Crystal	Symmetry	Functional	Average volume per atom [Å³ per atom]
orthorhombic ZrSnS₂Se₂	No. 44	DFT-r2SCAN	26